Calculated properties

According to binary-encounter-Bethe (BEB) theory on G0W0 levels//ωB97X-D3(BJ), gaseous MgCl(NHtBu) (name: (tert-butylamido)chloromagnesium) (remark: not checked against measurements) has an electron-impact ionization rate coefficient (Maxwellian electrons, kT = 2 eV) of 6.1e-16 m³/s, an electron-impact ionization rate coefficient (Maxwellian electrons, kT = 3 eV) of 4.6e-15 m³/s, an electron-impact ionization rate coefficient (Maxwellian electrons, kT = 5 eV) of 2.9e-14 m³/s and an electron-impact ionization rate coefficient (Maxwellian electrons, kT = 10 eV) of 1.5e-13 m³/s.

According to r2SCAN ΔSCF on r2SCAN+rVV10 geometries, a C atom (in C6H6N; bonded to H and 2 C; C-C 1.38 to 1.40 Å; one of 2 alike) of the adsorbed product of the step OH* + aniline → NHPh* + H2O on (111) facet of Y2O3 in the bixbyite structure, hydroxylated to 3.1 bridging OH per nm² (adsorbed at an areal density of 0.52/nm²) (remark: not checked against measurements; the product may have lower forms) has a core-level C 1s binding-energy shift (relative to C bonded to H and 2 C in gaseous aniline, C-C 1.39 to 1.40 Å) of -0.91 eV, an initial-state part of the C 1s shift (relative to C bonded to H and 2 C in gaseous aniline, C-C 1.39 to 1.40 Å) of 0.21 eV and a final-state (screening) part of the C 1s shift (relative to C bonded to H and 2 C in gaseous aniline, C-C 1.39 to 1.40 Å) of -1.12 eV.

According to PBEsol on HSE06 geometries, Ir_i in alpha-quartz SiO2 (charge +2, spin 1/2, about C1 symmetry, nucleus: Ir with 5 O at 2.01 to 2.47 Å, part of the defect and with the most spin) (remark: transition-metal guests' couplings missed their lab check; much of the isotropic part may be the PAW potential's error; the PAW potential made test molecules' isotropic parts too large; the orbital term is left out, and may be large; the isotropic part lacks core polarization) has an isotropic ¹⁹³Ir hyperfine coupling a of 228 MHz.

At the DFT-r2SCAN level, Si3Ge (P-4m2) with N on 0.694% of the Si sites (2.5×10²⁰ cm⁻³) (ordered alloy, periodic array of neutral dopants, site beside 4 Si, at the undoped r2SCAN lattice, site symmetry m, no spin-orbit coupling) (remark: not checked against measurements) shows a band velocity relative to the undoped band's (corrected for the array's band folding, conduction band, at the level that one electron per dopant would reach) of 0.94, a spectral weight kept by the unfolded band (conduction band, at the level that one electron per dopant would reach) of 91 %, a share of the band on N (conduction band, at the level that one electron per dopant would reach) of 0.6 % and a share of the band on the replaced atom before doping (conduction band, at the level that one electron per dopant would reach) of 0.2 %.

According to DFT-r2SCAN, the (B_Si–Y_Hf) defect complex in zircon-type HfSiO4 (q = 0) (remark: such values missed their lab check) has an initial-state O 1s binding-energy shift from the perfect crystal (one atom 1.0 Å from the defect's centre) of 2.79 eV, an initial-state O 1s binding-energy shift from the perfect crystal (mean over 2 atoms 2.3 Å from the defect's centre) of -0.28 eV, an initial-state O 1s binding-energy shift from the perfect crystal (one atom 2.5 Å from the defect's centre) of 2.80 eV, an initial-state O 1s binding-energy shift from the perfect crystal (mean over 2 atoms 2.6 Å from the defect's centre) of -0.08 eV, an initial-state Si 2p binding-energy shift from the perfect crystal (one atom 2.6 Å from the defect's centre) of -0.20 eV and an initial-state O 1s binding-energy shift from the perfect crystal (one atom 2.9 Å from the defect's centre) of -0.01 eV.

According to ωB97M-V//r2SCAN+rVV10, the reaction Zr(Me2amd)3* + F* → Zr vacancy + ZrF(Me2amd)3(g) (Me2amd = N,N'-dimethylacetamidinate) at a top Zr atom (originally bonded to 6 F; already out on the surface, 6.4 Å from its lattice site) on fluorinated monoclinic ZrO2(-111), with 18.0 F per nm² (in a rebuilt form of the surface, 1.33 nm² cell) (remark: not checked against measurements; the surface has many rebuilt forms, and lower ones may exist; the surface is metastable, as it has a lower form) has a desorption energy of the etch product of 4.24 eV.

At the r2SCAN+rVV10//rev-vdW-DF2 level, Ir(CH2CHCH2)(CO)3* dissociation to Ir(CH2CHCH)(CO)3* + H* on NH/Ir(111) with 5.6 NH species/nm² (slab cell with a surface area of 1.61 nm²) (remark: the same calculation in rev-vdW-DF2 missed its lab check on clean surfaces' barriers; a bond is so stretched that an adsorbate may be little more than its pieces; a ligand is bound by another atom than usual; the layer rearranges into a higher form than its reference, and a lower one may exist; an adsorbed state may be short-lived; the layer has a lower arrangement that the search missed; the barrier may be far too high, as the path may not begin at the reactant's lowest pose; the search may have missed a lower arrangement of the layer) shows an activation barrier from the adsorbed reactant of 0.76 eV.

According to RPBE on rescaled r2SCAN geometries, a freestanding (0001) thin film (t = 1.3 nm) of TaN in P-6m2, no. 187 (9 atomic layers thick, Ta-terminated top and bottom, top side covered with 6.7 ordered F adatoms per nm², current in the [11-20] direction at 300 K) (remark: not checked against measurements; a slightly lower magnetic state may exist; for the clean film: functionals differ widely on its moments) has a ratio to the clean film's ballistic conductance (along the same crystal direction) of 0.601.

According to r2SCAN molecular dynamics, a primary W recoil in WSe2 (2H phase, Se coordination 6, 150 atoms, 0 K, r2SCAN+rVV10 a and c, recoil ~3° from the direction of one bond, toward the neighbour, 3° from the nearest bond, polar angle 131° from c, impact parameter 0.1 Å relative to the Se atom 2.5 Å ahead) (remark: not checked against measurements; from the kinematics of one head-on collision with a free atom) has a minimum H ion energy to give the threshold recoil (for any lasting damage) of 756 eV, a minimum He ion energy to give the threshold recoil (for any lasting damage) of 197 eV, a minimum B ion energy to give the threshold recoil (for any lasting damage) of 78.2 eV, a minimum F ion energy to give the threshold recoil (for any lasting damage) of 48.3 eV, a minimum Ar ion energy to give the threshold recoil (for any lasting damage) of 28.0 eV and a minimum As ion energy to give the threshold recoil (for any lasting damage) of 19.9 eV.

According to LDA on r2SCAN+rVV10 geometries, a wurtzite AlN(0001) film sandwiched between two Pt(111) electrodes under short-circuit boundary conditions (8 cation planes thick, fcc Pt strained to fit the film, abrupt single-domain model, with 1 N removed and 1 O added for each outermost cation at its top interface, at the bottom electrode) (remark: the same calculation in r2SCAN+rVV10 missed its lab check; an electrode reconstructed; includes any change in the interface's bonding) has a change in the electron barrier on polarization switching (pointing away from the electrode minus toward it) of -0.03 eV.

According to LAK ΔSCF on r2SCAN geometries, an O atom (neighbours Zn at 1.82 Å (which has 3 O), Zn at 1.93 Å (4 O), Zn at 1.95 Å (5 O); 3.61 Å from the defect) at an O vacancy (charge +2; the missing O was bonded to 2 Ga and 2 Zn; nearest metals Zn at 2.1 Å, Ga at 2.5 Å, Ga at 2.6 Å, Ga at 2.6 Å and Zn at 2.7 Å) in amorphous gallium-zinc oxide (1:2 Ga:Zn) (remark: not checked against measurements; a learned potential made the glass; without the cell's charged background, about 0.2 eV higher per unit of positive charge) has a core-level O 1s binding-energy shift (relative to its element's mean in the defect-free film) of -0.95 eV.

According to DFT-PBEsol, polar orthorhombic Hf0.5Zr0.5O2 (space group 29) with cation-site Ag at 6.25% and compensating O vacancies on 4.69% of the O sublattice (0 GPa, Hf15Zr15Ag2O61 quasirandom supercell, single configuration) (remark: not checked against measurements) has a mean optical permittivity of 5.33.

According to r2SCAN with a full core hole, an O atom (neighbours Ga at 1.85 Å (which has 4 O), Ga at 1.90 Å (4 O), Ga at 1.98 Å (5 O)) in non-crystalline InGaZnO4 formed by cooling at 270 kelvin per picosecond (quenched sample no. 6, free of defects, convolved with a 1 eV broadening function, energies calibrated on the observed peak of ZnO) (remark: not checked against measurements; a learned potential made the glass) has a peak cross-section of the O K-edge absorption (1st of 4 peaks) of 1.24 Mb, a peak cross-section of the O K-edge absorption (2nd of 4 peaks) of 1.12 Mb, a peak cross-section of the O K-edge absorption (3rd of 4 peaks) of 0.86 Mb and a peak cross-section of the O K-edge absorption (4th of 4 peaks) of 0.38 Mb.

According to DFT-r2SCAN, Mo on Si at the coincident-site interface of tetragonal MoSi2 (110) and bcc Ta (110) (substituting on the most compressed Si site, one antisite atom per 1.06 nm², matched at 3:7 surface cells, rotated by 24.7°, Ta strained by 1.4% and -3.1%) (remark: not checked against measurements; an idealized interface, with no sites tried inside the Ta) has a segregation energy from a substitutional site in bulk MoSi2 (negative if bound) of -0.65 eV.

According to r2SCAN-D4/SMD//B3LYP-D4, the aqueous cleavage of the Si-O bond of SiF3-OSn(OH)3 (a cluster model of a silicate of Sn) by F⁻ (3 further explicit waters, etchant at 1 mol/L, associative path) (remark: this method missed its lab check; the metal has fewer neighbors than in many solids, so may react far more easily than its film; the metal may hold too few waters; forms with a further bridge, which can be much lower, were left out) has a Gibbs energy barrier at 25 °C (largest rise from the reactants or any minimum reached first) of 32.0 kJ/mol and a log10 of the Eyring rate per bond in s⁻¹ (25 °C, 1 mol/L of etchant) of 7.2.

According to DFT-HSE06, the (Li_Ga–Zn_Ga) defect complex in beta-Ga2O3 (charge 0, spin 1/2, on the Ga site with 4 O at a mean 1.84 Å and the Ga site with 4 O at a mean 1.84 Å, about C1 symmetry, nucleus: Ga with 4 O at 1.83 to 1.86 Å, 3.2 Å from the atom with the most spin) (remark: the isotropic part lacks core polarization) has an isotropic ⁶⁹Ga hyperfine coupling a of -41.1 MHz and an axial ⁶⁹Ga hyperfine coupling b (A∥ = a + 2b) of 0.68 MHz.

According to ωB97X-D3(BJ), the protolytic elimination of HCl from RhCl(CO)2 + CH3SH to form Rh(CH3S)(CO)2 in the gas phase has a Rh-Cl distance (reacting bond in the first reactant) of 2.24 Å, a Rh-Cl Mayer bond order (reacting bond in the first reactant) of 0.84, a Hirshfeld charge on the Rh in the first reactant of 0.27 e, a H-S distance (reacting bond in the second reactant) of 1.34 Å and a H-S Mayer bond order (reacting bond in the second reactant) of 0.98.

According to PBEsol on HSE06 geometries, the (Ge_Al–La_Al) defect complex in sapphire (Al2O3) (charge +2, spin 1/2, about C1 symmetry, nucleus: O with 4 Al at 1.84 to 1.98 Å, 2.74 Å from the atom with the most spin) has an isotropic ¹⁷O hyperfine coupling a of -2.52 MHz, an axial ¹⁷O hyperfine coupling b (A∥ = a + 2b) of -5.80 MHz, a quadrupole coupling eQVzz/h of ¹⁷O of 1.96 MHz and a net spin on the atom (in its Voronoi cell) of 0.035 electrons.

According to HSE06-D3(BJ)//r2SCAN+rVV10 with a ωB97M-V cluster correction, the etch step I(g) → I (on its neighbour Ge), with the surface's Ge-Ge (the named bond) parted, which frees GeI3 (the first reaction of I• near the Ge-Ge back bond of (*Ge)GeI3) on mono-H-terminated Ge(111), one H per top-layer Ge (1.25 nm² slab cell) (remark: r2SCAN+rVV10 missed its lab check on barriers; a barrierless path may exist; a lower path may exist; another bond may react more easily; semilocal DFT tends to lower or remove radicals' barriers) has an activation barrier (from the adsorbed state) of 1.00 eV and a reverse barrier of 1.43 eV.

According to r2SCAN+rVV10, polar orthorhombic (Pca21) Hf0.75Zr0.25O2 with Ca on 6.25% of the cation sites and compensating vacancies on 3.12% of the O sites (stress-free, one quasi-random Hf23Zr7Ca2O62 cell, single domain, axis 1 the long one and 3 along the polarization as counted from fluorite) has a clamped-ion piezoelectric constant e33 of 0.54 C/m², an internal-strain part of the piezoelectric constant e33 of -1.76 C/m² and a clamped-ion elastic constant C33 of 426 GPa.

At the DFT-r2SCAN level, sodium interstitial at the C-core 90-degree Shockley partial in SiC in F-43m, no. 216 (Burgers vector 1/6⟨112⟩, line along ⟨110⟩, glide plane (111), core structure: glide set, with the double-period reconstruction, one defect per 12.3 Å of line) shows a distance from Na to its nearest atom (in the bulk, charge +1) of 1.99 Å and a Löwdin charge of Na (in the bulk, charge +1) of 0.80 e.

According to DFT-HSE06, near-interfacial N_i defect in an a-Al2O3/a-InGaZnO4 stack (1.1 Å into the amorphous InGaZnO4 from interface 1, bonded to 1 Ga + 2 O at charge +3, bonded to 1 Al + 1 Ga + 1 O + 1 Zn at charge -1) (remark: one site in one model; a metastable level; the glass itself may hold the carrier; not converged with the cell's size; this method missed its lab check) has a transition level above valence band of amorphous InGaZnO4 (+3/+2) of 2.22 eV, a transition level below conduction band of amorphous InGaZnO4 (+3/+2) of 0.41 eV, a transition level above valence band of amorphous Al2O3 (+3/+2) of 1.82 eV and a transition level below conduction band of amorphous Al2O3 (+3/+2) of 3.62 eV.

At the DFT-r2SCAN level, the (Si_Al–Vac_O) defect complex in rhombohedral LaAlO3 in R-3c, no. 167 (charge +1, atom: O with 1 Si at 1.83 Å, 1 Al at 1.99 Å and 4 La at 2.58 to 2.80 Å, 1.8 Å from the defect) shows a Bader charge of O (ground state) of -1.57 e and a change in the Bader charge of O (from the perfect crystal) of -0.02 e.

At the HSE06 ΔSCF on r2SCAN+rVV10 geometries level, a C atom (bonded to 3 H and C; one of 2 alike) of intact adsorbed iPrOH on clean Cu2O(111) (adsorbed at an areal density of 0.81/nm²) (remark: not checked against measurements; another termination may be more stable; the surface is metastable, as it has a lower form; includes a rearrangement of the slab) shows a core-level C 1s binding-energy shift (relative to C bonded to 3 H and C in gaseous iPrOH, a mean over 2 such atoms) of -0.32 eV.

At the PBE0-D3(BJ)/SMD//B3LYP-D4 level, H3PO4-induced Si–O bond scission in Si(CH3)F2–OSiH3 (low-k OSG cluster model) in water (with 3 extra explicit water molecules and 1 M etchant, via an associative route) (remark: this method missed its lab check; in ωB97M-V/SMD it lies below a neighboring minimum, so is no barrier from that side) shows a Gibbs energy of the third transition state relative to the separated reactants (Si-O breaks, 25 °C) of 61.7 kJ/mol.

At the ωB97M-V/SMD//B3LYP-D4 level, Si-C bond cleavage of the SiF3-CF3 cluster by F⁻ in aqueous solution (pristine or plasma-exposed low-k film model) (with 3 extra explicit water molecules and 1 M etchant, via an associative route) (remark: this method missed its lab check; the change with temperature is unreliable) shows a Gibbs energy barrier at 80 °C (largest rise from the reactants or any minimum reached first) of 117.0 kJ/mol and a log10 of the Eyring rate per bond in s⁻¹ (80 °C, 1 mol/L of etchant) of -4.4.

According to r2SCAN ΔSCF on r2SCAN+rVV10 geometries, a Cl atom (bonded to 3 Cu of the surface) of reacted WO2Cl2 (split into ClO2W (on Cu) and Cl (on Cu)) on clean Cu(111) surface (adsorbed at an areal density of 1.14/nm²) (remark: not checked against measurements; other products may be lower) has a core-level Cl 2p3/2 binding-energy shift (relative to Cl bonded to W in gaseous WO2Cl2, after adding the adsorbate-free surface's work function) of -3.73 eV, an initial-state part of the Cl 2p3/2 shift (relative to Cl bonded to W in gaseous WO2Cl2, after adding the adsorbate-free surface's work function) of -0.71 eV and a final-state (screening) part of the Cl 2p3/2 shift (relative to Cl bonded to W in gaseous WO2Cl2, after adding the adsorbate-free surface's work function) of -3.02 eV.

At the r2SCAN-D4//ωB97X-D3(BJ) level, the gas-phase dissociative ionization e⁻ + LaCl2(NHtBu) → LaCl2⁺ + NHtBu + 2 e⁻ (remark: not checked against measurements) shows a thermochemical threshold energy at 0 K of 9.70 eV.

At the PBEsol on HSE06 geometries level, the (Si_Ga–Vac_As) defect complex in zinc-blende GaAs (charge +1, spin 1/2, about Cs symmetry, nucleus: As with 1 Si at 2.39 Å and 3 Ga at 2.49 Å, 2.39 Å from the atom with the most spin) (remark: this charge is never the stable one) shows a quadrupole coupling eQVzz/h of ⁷⁵As of 49.8 MHz and a net spin on the atom (in its Voronoi cell) of 0.044 electrons.

According to DFT-HSE06, V_Si near the interface of HfO2/SiO2 on Si(110) (0.6 Å into the Si from interface 4, the lower (110) face of Si against SiO2, at a site bonded to 1 O + 3 Si) (remark: one site in one model; this method missed its lab check) has an isotropic Si-29 hyperfine coupling of the atom with the most spin (charge state -1) of -546.2 MHz.

According to optB88-vdW//rev-vdW-DF2, the reaction (CH3)3CNH2* → CH3C(CH2)(CH3)NH2* + H* on Ru(0001) precovered with 1.9 (MeCp) per nm² (1.59 nm² cell) (remark: the same calculation in rev-vdW-DF2 missed its lab check on clean surfaces' barriers; the clean surface's cell may differ in width) has an energy of the transition state less that on the clean surface, both relative to the gas of 0.38 eV.

According to rev-vdW-DF2, the dissociation of Mo(C6H6)2(NH3)* into Mo(C6H6)2* and NH3* on Mo/N-terminated β-Mo2N(001) (remark: this method puts whole depositions too far uphill; an adsorbate's ring lies on the surface, and has nearly left its metal; an adsorbed state has a lower form, perhaps behind a barrier; the program warned about an electronic state) has a reaction energy (each species adsorbed separately) of 2.17 eV.